RbK2NbO4 [I-42m]
functional: SevenNet-l3i5 (machine-learned potential)
formation energy from the elements: -2.2 eV per atom

NbGe [P2_13]
functional: r²SCAN+SOC
density of electronic states g(E) within roughly 0.2 eV on either side of the Fermi level: 0.437 states/eV per atom

Ga2Cu2ScY [P-3m1], titanium dopant on a scandium site, 1 out of 6
functional: DFT-HSE06
energy of substitution: 0.7 eV

Rh4TiMg3 [P4/mmm]
functional: WC
density of electronic states g(E) within roughly 0.4 eV on either side of the Fermi level: 0.420 states/eV per atom

Bi2AuK2Rb3 [R-3m], neutral rubidium-on-gold antisite, 32-atom simulation cell, with respect to the elemental phases
functional: MACE-MPA-0 (machine-learned potential)
formation energy E_f: 1.8 eV

hR24-WB3
functional: r²SCAN+SOC
V/N: 9 A^3/atom

SnAsTe3 [R3m], ultrathin sheet, thickness 1 layer
functional: vdW-DF2
remark: doubtful: it includes the strain energy of another functional's geometry
formation energy from the elements: 0.1 eV per atom

Al6IrLa [P4/mmm], zinc dopant on an aluminum site (9-fold site), 1 out of 24
functional: r²SCAN+SOC
energy of substitution: 0.6 eV

Zr4ZnSb [P4/mcc], (101) surface, 8.6 Å film
functional: DFT-r2SCAN
average nearest-neighbor distance ⟨dNN⟩: 2.833 Å
vertical distance between the film's topmost and bottommost nuclei: 7.380 Å
minimum nearest-neighbour distance: 2.656 Å

Ni12Pt2Si7 [P-6], neutral platinum vacancy defect (site 2 of 2), 42-site supercell
functional: DFT-r2SCAN
density of electronic states g(E) within roughly 0.4 eV on either side of the Fermi level: 0.423 states/eV per atom

ReCr2O6 [P42/mnm], (100) surface, 9.0 Å film
functional: r²SCAN+rVV10
net magnetization: 0.8 μ_B/atom

D019 Ti3In [P63/mmc], Bi substituting for Ti, 1 in 18
functional: DFT-r2SCAN
remark: doubtful: the average over energy may be far from the value at the Fermi level itself, and can even change the other way
density of electronic states g(E) within roughly 0.4 eV on either side of the Fermi level: 1.114 states/eV per atom

(010) HgCd5O6 surface [C2/m], 5.0 Å thin film
functional: DFT-PBEsol
electron work function: 4.6 eV

YCa2SrSe4 [P2/m], neutral native strontium interstitial, 32-atom simulation cell, with respect to the elemental phases
functional: DFT-PBEsol
formation energy E_f: 3.9 eV

NiCuLaGe2 [Cmme]
functional: DFT-r2SCAN
a-axis length: 5.964 Å
cell length b: 5.977 Å
lattice parameter c: 9.831 Å

SnPb3SeTe3 [P4mm], bismuth dopant on a tellurium site (next to 6 Pb), 1 out of 12
functional: DFT-PBEsol
calculated HOMO-LUMO gap: 0.000 eV